Simulation summary

Formula; System; Functional; Remark; Result
H-passivated Si(100)-2×1 with each dimer atom bonded to one H; reaction Si-H* + Hf(OiPr)4 → Si-Hf(OiPr)3* + iPrOH (Hf(OiPr)4 = tetraisopropoxohafnium), 2.36 nm² cell; rev-vdW-DF2//r2SCAN+rVV10; r2SCAN+rVV10 missed its lab check on barriers; "ΔE‡ (from the adsorbed state) 1.06 eV; transition-state level, with the zero of energy at the separated reactants 0.33 eV"
clean TiN (100) facet; "reaction C5H7N2* + H2 → IMe + H* at a full inhibitor layer of 1,3-dimethylimidazol-2-ylidene (bound by IMe → C5H7N2* + ½ H2; 3.4 per nm²), 1.78 nm² cell"; RPBE//r2SCAN+rVV10; "r2SCAN+rVV10 missed its lab check on layers' densities and losses; a higher saddle may lie on the way"; "ΔE‡ (from the adsorbed state) 1.09 eV; transition-state level, with the zero of energy at the separated reactants 1.12 eV"
a-Si₃N₄ with an areal density of 4.3 per nm² for NH₂ and 4.3 per nm² for NH; "reaction C8H18O3P* + H2O → OctPO3H2 + OH* at a full inhibitor layer of octylphosphonic acid (bound by OctPO3H2 + NH2* → PC8H18O3* + NH3; 4.3 per nm²), 1.16 nm² cell"; ωB97M-V//r2SCAN+rVV10; "r2SCAN+rVV10 missed its lab check on layers' densities and losses; its edge-sharing tetrahedra may be unusually reactive; one patch of a glass that a learned potential made; the slab has a lower form"; "ΔE‡ (from the adsorbed state) 1.36 eV; transition-state level, with the zero of energy at the separated reactants 1.13 eV; reaction energy to the adsorbed products, relative to the separated reactants 0.07 eV; reaction energy from the separated reactants to the separated products 2.17 eV; energy required to desorb the gaseous product 2.10 eV"
amorphous Al₂O₃ with 7.2×10¹⁴ OH/cm²; "reaction C6H15Si* + H2 → C6H16Si + H* at a full inhibitor layer of butyl(dimethylamino)dimethylsilane (bound by SiMe2(nBu)(NMe2) + H* → SiC6H15* + C2H7N; 2.7 per nm²), 1.11 nm² cell"; rev-vdW-DF2//r2SCAN+rVV10; "r2SCAN+rVV10 missed its lab check on layers' densities and losses; one patch of a glass that a learned potential made; the slab has a lower form"; "ΔE‡ (from the adsorbed state) 2.30 eV; transition-state level, with the zero of energy at the separated reactants 2.25 eV; reaction energy to the adsorbed products, relative to the separated reactants 0.93 eV; reaction energy from the separated reactants to the separated products 1.55 eV; energy required to desorb the gaseous product 0.62 eV"
θ-TaN(0001) terminated by a full layer of NH at the next N sites; reaction N-H* + MoO2Cl2 → N-MoOCl2(OH)*, 0.89 nm² cell; RPBE//r2SCAN+rVV10; "r2SCAN+rVV10 missed its lab check on barriers; crowded by its periodic images; its electronic state is in doubt; the adsorbed molecule is an ion"; ΔE‡ (from the adsorbed state) 1.26 eV
Si₀.₅Ge₀.₅(100):OH,H with OH on Si and H on Ge in each dimer, alternating sides along the row; reaction Ru(tmm)(CO)3 → Ru(tmm)(CO)2* + CO (Ru(tmm)(CO)3 = tricarbonyl(trimethylenemethane)ruthenium), 1.22 nm² cell; rev-vdW-DF2//r2SCAN+rVV10; "r2SCAN+rVV10 missed its lab check on barriers; one random arrangement of the alloy"; "ΔE‡ (from the adsorbed state) 1.65 eV; transition-state level, with the zero of energy at the separated reactants 1.09 eV"
model SiOCH: methylated a-SiO₂, 2.8 Si-CH₃ nm⁻², 1.4 OH nm⁻²; reaction O-H* + Ni(dmap)2 → O-Ni(dmap)* + Hdmap (Ni(dmap)2 = bis(1-dimethylamino-2-propoxo)nickel), 1.45 nm² cell; HSE06-D3(BJ)//r2SCAN+rVV10; "r2SCAN+rVV10 missed its lab check on barriers; a lower path may exist; a spin crossing wasn't calculated; one patch of a glass that a learned potential made; the slab may have a lower form"; "ΔE‡ (from the adsorbed state) 0.25 eV; transition-state level, with the zero of energy at the separated reactants -1.20 eV"
hydroxylated monoclinic HfO₂(-111) slab with a terminal OH density of 2.3 nm⁻² and a bridging OH density of 2.3 nm⁻²; reaction O-H* + RuO4 → O-RuO3(OH)*, 1.31 nm² cell; optB88-vdW//r2SCAN+rVV10; "r2SCAN+rVV10 missed its lab check on barriers; a lower path may exist; the adsorbed and transition states count from slightly different forms of the surface; the reference surface relaxed to a lower form; the surface rearranged as it relaxed"; ΔE‡ (from the adsorbed state) 1.17 eV
bare W(110) surface; "reaction Ru(acac)3 → C15H20O6Ru* + H* (by C-H scission; Ru(acac)3 = tris(acetylacetonato)ruthenium), 1.48 nm² cell"; r2SCAN+rVV10; "this method missed its lab check on barriers; a lower path may exist; crowded by its periodic images; the adsorbed molecule has a nearly broken bond"; ΔE‡ (from the adsorbed state) 2.15 eV
hydroxylated monoclinic ZrO₂(-111) facet bearing 4.5 bridging OH groups per square nanometer; reaction O-H* + Ru(EtCp)(dmpd) → O-Ru(EtCp)* + Hdmpd (Ru(EtCp)(dmpd) = (2,4-dimethylpentadienyl)(ethylcyclopentadienyl)ruthenium), 1.33 nm² cell; optB88-vdW//r2SCAN+rVV10; r2SCAN+rVV10 missed its lab check on barriers; "ΔE‡ (from the adsorbed state) 1.37 eV; transition-state level, with the zero of energy at the separated reactants 0.25 eV"
wurtzite CoO(0001) with 5.7 bridging OH per nm² (a model of cobalt's native oxide); "reaction C2H5O* + H2O → EtOH + OH* at a full inhibitor layer of ethanol (bound by EtOH + OH* → C2H5O* + H2O; 5.7 per nm²), 1.40 nm² cell"; optB88-vdW//r2SCAN+rVV10; "r2SCAN+rVV10 missed its lab check on layers' densities and losses; includes a rearrangement of the surface; the reference surface relaxed to a lower form; this method nearly closes the oxide's gap"; ΔE‡ (from the adsorbed state) 0.60 eV
bare Co(0001); "reaction Ru(EtCp)2 → C14H17Ru* + H* (by C-H scission; Ru(EtCp)2 = bis(ethylcyclopentadienyl)ruthenium) at a full inhibitor layer of acetic acid (bound by AcOH → C2H3O2* + ½ H2; 6.8 per nm²), less one molecule per cell,, 1.47 nm² cell"; optB88-vdW//r2SCAN+rVV10; not checked against measurements; ΔE‡ (from the adsorbed state) 1.28 eV
Cu2O(100) with 5.6 bridging OH per nm² (a model of copper's native oxide), carrying the product of Ru(C6H6)(chd) → C12H13Ru* + H* (by C-H scission, and then H2O leaves to the gas, taking the surface's OH with it); reaction Ru(chd)(C6H5)* + H2 → Ru(C6H5)(H2)* + chd (with the co-reactant's H-H bond parted), 1.43 nm² cell; optB88-vdW//r2SCAN+rVV10; "not checked against measurements; a higher saddle may lie on the way; a lower path may exist; an unconfirmed saddle; the precursor's own reaction is doubtful; the saddle may be that of another motion"; "ΔE‡ (from the adsorbed state) 1.18 eV; transition-state level, with the zero of energy at the separated reactants 1.06 eV"
bare Mo(110) surface; "reaction C8H10N* + H2 → PhNMe2 + H* at a full inhibitor layer of N,N-dimethylaniline (bound by PhNMe2 → C8H10N* + ½ H2; 2.0 per nm²), 1.54 nm² cell"; r2SCAN+rVV10; this method missed its lab check on layers' densities and losses; "ΔE‡ (from the adsorbed state) 0.49 eV; transition-state level, with the zero of energy at the separated reactants 0.43 eV; max ΔE‡ from a minimum on the path 1.86 eV; reaction energy to the adsorbed products, relative to the separated reactants -0.57 eV; reaction energy from the separated reactants to the separated products 2.26 eV; energy required to desorb the gaseous product 2.83 eV"
bare Cu(111); "reaction Mn(iPr-amd)2 → C16H33MnN4* + H* (by C-H scission; Mn(iPr-amd)2 = bis(N,N'-diisopropylacetamidinato)manganese), 1.48 nm² cell"; optB88-vdW//r2SCAN+rVV10; "r2SCAN+rVV10 missed its lab check on barriers; crowded by its periodic images; the adsorbed molecule has a nearly broken bond"; ΔE‡ (from the adsorbed state) 1.12 eV
H-passivated Ge(100)-2×1 with each dimer atom bonded to one H; "reaction Ru(EtCp)2 → Ru(EtCp)* + EtCp* (with further changes of bonds; Ru(EtCp)2 = bis(ethylcyclopentadienyl)ruthenium), 1.28 nm² cell"; rev-vdW-DF2//r2SCAN+rVV10; "r2SCAN+rVV10 missed its lab check on barriers; a lower path may exist; other bonds change too"; "ΔE‡ (from the adsorbed state) 3.00 eV; transition-state level, with the zero of energy at the separated reactants 2.38 eV"